Computed values

When Mg4CdO5 (I4/m) is calculated with r2SCAN, the energy of formation is -2.58 eV/atom. When HgBiAs (P3m1) is calculated with r2SCAN+rVV10, the volume is 27.4 Å³/atom. When RhCu7Al6 (R3m) is calculated with r2SCAN, the volume is 12.7 Å³/atom. When BaMgBeAl2N4 (I4/m) is calculated with r2SCAN, the energy of formation is -1.20 eV/atom. When BiAlSn6O16 (C2/m) is calculated with r2SCAN, the bulk modulus is 198 GPa. When AgZn2GaTe4 (I-42m) is calculated with r2SCAN, the density is 5.74 g/cm³, the energy above competing phases is 5 meV/atom and the cohesive energy is 2.67 eV/atom. When beta-SnS (Cmcm) is calculated with r2SCAN+rVV10, the net moment is 0.00 μB/atom. When InNHF (P21) is calculated with HSE06+D3, the theoretical least direct gap is 2.99 eV, the theoretical band gap with spin-orbit coupling is 2.93 eV, the density is 5.64 g/cm³ and the energy above competing phases is 31 meV/atom. When CsLaRu4As4 (Cmmm) is calculated with r2SCAN, the shear modulus is 36 GPa and the Young's modulus is 96 GPa. When the (101) surface of Ni4GeAs (P21/m) (no spin) is calculated with r2SCAN, the work function is 4.77 eV. We ran r2SCAN on CaAuSb(10-12) (P63mc) and found that its surface energy is 0.62 J/m2. We ran r2SCAN+rVV10 on V2W8Mo2O35 (P1) and found that its volume is 13.1 Å³/atom. When nickel replacing copper in Li4Cu6Mg2As4S13 (I-42m) is calculated with the study of a defect in HSE06 (with r2SCAN's lattice and size correction), the defect's donor level by HSE06, below the conduction-band bottom is 2.27 eV, the defect's acceptor level by HSE06, above the valence-band top is 2.37 eV and the defect's deepest level by HSE06, from the nearer band edge is 0.28 eV. When BaPbSnTeSe2 (Pmn21) is calculated with r2SCAN+rVV10, the volume is 32.7 Å³/atom. We ran RPBE on Mn2FeAlC(001) (P4/mmm) and found that its adsorption energy of H by RPBE is -0.27 eV. When RaHfN2 (P4/nmm) is calculated with r2SCAN, the electronic permittivity by r2SCAN is 6.47. When Zr2Co2Ga3Al7 (Cmm2) is calculated with r2SCAN, the density is 5.23 g/cm³, the energy above competing phases is 14 meV/atom, the cohesive energy is 4.38 eV/atom and the states at Fermi level is 0.28 per eV per atom. We ran r2SCAN+rVV10 on AgCdBeAlS4(010) (Pc) and found that its ionization energy is 6.47 eV. When Pd8Zn3Al4Ge(211) (Pm-3m) is calculated with r2SCAN, the surface energy is 1.36 J/m2. We ran r2SCAN on Cs5Rb10Cu15SbO4(AsO4)9(001) (Cm) (remark: may be polar) and found that its surface energy is 0.49 J/m2. We ran r2SCAN on YScO2(O2) (P21/m) and found that its net moment is 0.00 μB/atom. When Ca3LaHf4O12(001) (Pm) is calculated with r2SCAN, the surface energy is 1.29 J/m2. We ran PBEsol on Mo3OsPt2 (Pmma) and found that its net moment is 0.00 μB/atom. When Ba2HoInSe5 (Cmc21) is calculated with the study of doping limits (r2SCAN+rVV10, against HSE06's band edges), the n-type doping limit below the conduction-band bottom is -0.18 eV and the p-type doping limit above the valence-band top is -0.14 eV. When Pd5Tl3 (P-3m1) is calculated with r2SCAN, the energy of formation is -0.19 eV/atom. When LaAlN2 (P3121) is calculated with HSE06, the theoretical band gap is 3.60 eV. We ran r2SCAN on Ni3N(10-11) (P6322) (no spin) and found that its work function is 4.47 eV. When LiY7Ni7TiF40 (P1) is calculated with r2SCAN+U, the bulk modulus is 90 GPa. We ran r2SCAN on La6NpTa17O54 (P-1) and found that its energy of formation is -3.32 eV/atom. When ThMg35B72 (P6/mmm) is calculated with LDA, the net moment is 0.00 μB/atom. We ran HSE06 on BaHf(BO3)2 (R-3) and found that its theoretical least direct gap is 6.61 eV and its theoretical band gap with spin-orbit coupling is 6.60 eV. When Al2Te2S(130) (Cc) is calculated with r2SCAN+rVV10, the surface energy is 0.56 J/m2.